First-principles data

Crystal & Space group & Case & Method & Remark & Result \\
\hline
the reaction SiHCl3* → SiHCl2* + Cl* on Si-terminated PtSi(011) (axes b < a < c) precovered with 6.3 Cl per nm² & - & 1.58 nm² cell & rev-vdW-DF2 & this method missed its lab check on clean surfaces' barriers; the layer rearranges into a higher form than its reference, and a lower one may exist; the barrier may be too high, as the path starts above the reactants' lowest state; the surface itself rearranges & reverse barrier referenced to the products adsorbed separately 1.48 eV \\
the gas-phase oxidative addition CoH(PF3)3 + SiH4 → CoH2(SiH3)(PF3)3 & - & - & r2SCAN-D4//ωB97X-D3(BJ) & the same calculation in ωB97M-V missed its lab check on transition metals' reaction enthalpies & enthalpy of reaction at 298 K -134.5 kJ mol⁻¹ \\
SiO2 on Si0.5Ge0.5(001) pseudomorphic to Si & - & Si atom (bonded to 1 H at 1.48 Å, 2 O at 1.64 to 1.65 Å and 1 Si at 2.31 Å; bonded to the added H; 0.2 Å into the Si0.5Ge0.5 from the interface) at interstitial H (charge 0; spin moment 1 μB; 0.6 Å into the amorphous SiO2 from the interface) in a stack & PBEsol ΔSCF on HSE06 geometries & atoms' shifts narrowly missed their lab check; one small model of the interface; the alloy is an ordered stand-in; the mean of any spin-split line; includes a wider rearrangement of the stack; the frozen core made Si's shifts 12% too large in test molecules & Si 2p CLS vs. the same atom with the defect absent -0.25 eV \\
OH-functionalized Si(111) surface with one group bonded to each top-layer Si & - & band of the Si-O stretch of O bonded to Hf and Si (mixed with the bend of OH bonded to Si; one mode per cell) at the reacting site after the step O-H* + HfCl4 → O-HfCl3* + HCl, 1.2 nm² supercell & r2SCAN+rVV10 & an idealized termination; the product may have lower forms & harmonic vibrational frequency 940 cm-1 \\
β-silicon nitride & P63/m & substitutional Ag impurity at the Si site (AgSi), charge 0, spin 3/2, about Cs symmetry, nucleus: Si with 4 N at 1.72 to 1.73 Å, 1.73 Å from the atom with the most spin, the higher in axial coupling's size of 2 such & r2SCAN on HSE06 geometries & - & local spin population from Voronoi analysis 0.005 electrons \\
the reaction CH2CH2C(O)CHCCCH* → CH2CH2CO* + CHCCCH* on Ir(100) & - & - & harmonic transition-state theory on rev-vdW-DF2 & this method missed its lab check on barriers; close to its periodic image, so may depend on the cell's size; the barrier may be too low, as DFT didn't follow the whole path & log10(kf/s⁻¹) at 200 °C 5.5; log10(kf/s⁻¹) at 300 °C 6.8; log10(kf/s⁻¹) at 400 °C 7.7; log10 of the reverse rate constant in s⁻¹ at 300 °C, per site at unit coverages 1.6 \\
zincite (zinc oxide) & - & Li–vacancy defect pair (LiZn–VO), charge 0, spin 1/2, about Cs symmetry, nucleus: O with 4 Zn at 1.94 to 1.99 Å, 1.94 Å from the atom with the most spin, mean of 2 alike, the lower in isotropic coupling's size of 2 such & r2SCAN on HSE06 geometries & this charge is never the stable one; in a test radical the isotropic part was over 25% off the all-electron value & ¹⁷O hyperfine coupling (Axx + Ayy + Azz)/3 -15.6 MHz; axial component of the ¹⁷O hyperfine tensor, (A∥ − A_iso)/2 -3.53 MHz \\
BCl3 on the bare RuO2(110) surface & - & molecular adsorption, coverage 0.85 nm⁻² & r2SCAN+rVV10 & the slab's magnetism is unchecked; the slab's magnetism is probably much exaggerated; at best metastable, as a reacted form is lower in r2SCAN+rVV10 & energy cost of deforming the surface to its adsorbed geometry 0.98 eV; energy cost of distorting the adsorbate from its free geometry to its adsorbed geometry 2.01 eV; interaction energy of the deformed adsorbate and surface -4.70 eV; E_ads,nl (nonlocal dispersion part of the adsorption energy) -0.52 eV; zero-point energy change upon adsorption (ΔZPE) 0.04 eV; maximum adsorbate vibrational wavenumber (harmonic approximation) 894 cm-1 \\
the reaction CH3OH* → CH2OH* + H* on Mo(110) precovered with 7.1 CO per nm² & - & 1.12 nm² cell & optB88-vdW//rev-vdW-DF2 & the same calculation in rev-vdW-DF2 missed its lab check on clean surfaces' barriers & barrier height from the adsorbed reactant to the transition state 0.89 eV; reverse barrier referenced to the products adsorbed separately 0.80 eV; transition-state destabilisation relative to the clean surface, both energies referenced to the gas (positive = less stable) -0.32 eV \\
amorphous GaZnO_x (Ga/Zn = 1/1) & - & Ga atom (bonded to 4 O; 2.98 Å from the defect) at an O vacancy (charge 0; the missing O was bonded to 2 Ga and 1 Zn; nearest metals Zn at 1.4 Å, Ga at 1.7 Å, Ga at 3.0 Å, Ga at 3.1 Å and Ga at 3.4 Å) & r²SCAN & not checked against measurements; a learned potential made the glass; with the core hole its sign may differ & initial-state ΔBE(Ga 1s) vs. the Ga mean in the defect-free film 0.09 eV; initial-state ΔBE(Ga 1s) vs. the same atom without the defect 0.29 eV \\
gaseous Cr(CO)4(NMe3) & - & name: tetracarbonyl(trimethylamine)chromium & ωB97M-V//ωB97X-D3(BJ) & a ground state's spin is unsure & energy of the relaxed cation relative to the cation at the neutral geometry -0.61 eV \\
GaN(0001) after 5.7 HF per nm² adsorb on a surface having three Ga–NH2 and one Ga–NH3 per four top-layer Ga atoms & - & reaction HF(g) → HF(surface, split or whole), surface unit cell of 1.05 nm² & r2SCAN+rVV10 & not checked against measurements; the polar slab has an unscreened field & mean ΔE_rxn from zero up to this coverage -1.43 eV; mean reaction energy between 3.8 nm⁻² and this coverage -1.38 eV \\
amorphous GaZnO_x (Ga/Zn = 1/2) & - & O atom (neighbours Ga at 1.81 Å (which has 4 O), Ga at 1.82 Å (4 O), Zn at 2.01 Å (4 O); 3.4 Å from the defect) at an O vacancy holding one H (charge +1; as H on metal; the missing O was bonded to 1 Ga and 3 Zn; nearest metals Zn at 1.8 Å, Zn at 1.9 Å, Zn at 2.8 Å, Ga at 3.0 Å and Zn at 3.2 Å) & HSE06 ΔSCF on r2SCAN geometries & not checked against measurements; a learned potential made the glass; includes a lasting rearrangement of the glass; without the cell's charged background, about 0.2 eV higher per unit of positive charge & O 1s core-level binding energy shift relative to the O average in the defect-free film 0.08 eV \\
gaseous SeO & - & name: selenium monoxide & binary-encounter-Bethe (BEB) theory on G0W0 levels//ωB97X-D3(BJ) & this method missed its lab check & peak electron-impact TICS 5.32 Å² \\
monoclinic HfO2 & P21/c & C on O's site next to Nb on Hf's site, charge -2, spin 1/2, on the O site with 4 Hf at a mean 2.20 Å, about C1 symmetry, nucleus: Hf with 6 O at 2.06 to 2.27 Å and 1 C at 2.20 Å, 3.43 Å from the atom with the most spin & DD-PBE0 on HSE06 geometries & - & local spin population from Voronoi analysis 0.011 electrons \\
Ti2CN & I41/amd & diffusion of interstitial F, F sitting on an N site, N displaced, slowest direction, in-plane (001) & r2SCAN+rVV10 + harmonic transition-state theory on rescaled r2SCAN geometries and vibrations & not checked against measurements; the lowest interstitial has a host atom off its site, which may take a high barrier to reach; in the undisturbed crystal it would dissolve less, bind to vacancies much more strongly and perhaps move faster; most of the impurity would be trapped at vacancies, so a measured diffusivity would be lower; reaching this path from the most stable site may cost more & log10 of the diffusion coefficient in m²/s at 100 °C -36.0; log10 of the diffusion coefficient in m²/s at 400 °C -23.4; log10 of the diffusion coefficient in m²/s at 800 °C -17.5; diffusion activation energy Q (from the slope of the Arrhenius plot at 400 °C) 2.10 eV; base-10 logarithm of the Arrhenius prefactor for diffusion in m²/s at 400 °C -7.6 \\